tetragonal MgIn₂SnP₄ (space group I4̄, #82) / r2SCAN+rVV10 / net magnetization 0.00 μ_B/atom
monoclinic Pb₂(CO₃)F₂ (space group C2, #5) / r2SCAN+rVV10 / net magnetization 0.00 μ_B/atom
AuSb8 (space group P-1) / DFT-r2SCAN / net magnetization 0.00 μ_B/atom
hexagonal Zr₇Nb (space group P6̄m2, #187) / DFT-r2SCAN / net magnetization 0.00 μ_B/atom
rhombohedral Li₅GeSi (space group R3m, #160) / DFT-r2SCAN / net magnetization 0.00 μ_B/atom
triclinic Cs₄Cu₂PdS₆ (space group P1̄, #2) / DFT-r2SCAN / net magnetization 0.00 μ_B/atom
LiCu2Zn2Ga (space group P-3m1) / DFT-r2SCAN / net magnetization 0.00 μ_B/atom
cubic Cs₂AgYF₆ (space group Fm3̄m, #225) / DFT-HSE06 / net magnetization 0.00 μ_B/atom
monoclinic KBi (space group P2₁/c, #14) / r2SCAN+rVV10 / net magnetization 0.00 μ_B/atom
monoclinic BaB₄O₇ (space group P2/c, #13) / DFT-r2SCAN / net magnetization 0.00 μ_B/atom
cubic Ra₂ZnTeO₆ (space group Fm3̄m, #225) / DFT-r2SCAN / net magnetization 0.00 μ_B/atom
orthorhombic RbGeIBr₂ (space group Pmc2₁, #26) / r2SCAN+rVV10 / net magnetization 0.00 μ_B/atom
tetragonal SrTl₂Al₂ (space group I4/mmm, #139) / r2SCAN+rVV10 / net magnetization 0.00 μ_B/atom
trigonal Li₄P₂S₆ (space group P3̄1m, #162) / HSE06+D3 / net magnetization 0.00 μ_B/atom
tetragonal CsAgPb₃ (space group I4mm, #107) / DFT-r2SCAN / net magnetization 0.00 μ_B/atom
tetragonal Cd₂Pb₃ (space group I4/mmm, #139) / DFT-r2SCAN / net magnetization 0.00 μ_B/atom
ScCl3 (space group R-3) / r2SCAN+rVV10 / net magnetization 0.00 μ_B/atom
orthorhombic Li₂CuAs (space group Cmcm, #63) / r2SCAN+rVV10 / net magnetization 0.00 μ_B/atom
orthorhombic BaGaSbO (space group Pmn2₁, #31) / DFT-r2SCAN / net magnetization 0.00 μ_B/atom
NdAuSb2 (space group P4/nmm) / r2SCAN+rVV10 (remark: 4f moments left out) / net magnetization 0.00 μ_B/atom
tetragonal La₂Bi (space group I4/mmm, #139) / r2SCAN+rVV10 / net magnetization 0.31 μ_B/atom
NdIrPt2Be2 (space group Cmmm) / r2SCAN+rVV10 (remark: 4f moments left out) / net magnetization 0.00 μ_B/atom
LiCl3 (space group Pnma) / r2SCAN+rVV10 / net magnetization 0.00 μ_B/atom
orthorhombic K₄CaZnO₄ (space group I222, #23) / DFT-r2SCAN / net magnetization 0.00 μ_B/atom
monoclinic RbK₂CuS₂ (space group C2/c, #15) / r2SCAN+rVV10 / net magnetization 0.00 μ_B/atom
ScPS4 (space group P-1) / r2SCAN+D4 / net magnetization 0.00 μ_B/atom
monoclinic Cs₄CuAgP₂ (space group C2/m, #12) / DFT-r2SCAN / net magnetization 0.00 μ_B/atom
trigonal Hf₅Ti₂C (space group P3̄m1, #164) / DFT-r2SCAN / net magnetization 0.00 μ_B/atom
tetragonal PrW₄C₄ (space group I4/m, #87) / DFT-r2SCAN (remark: 4f moments left out) / net magnetization 0.00 μ_B/atom
monoclinic MoO₃·2H₂O (space group P2₁, #4) / r2SCAN+rVV10 / net magnetization 0.00 μ_B/atom
cubic KNaO (space group F4̄3m, #216) / DFT-r2SCAN / net magnetization 0.00 μ_B/atom
orthorhombic SiTeSe (space group I2₁2₁2₁, #24) / r2SCAN+rVV10 / net magnetization 0.00 μ_B/atom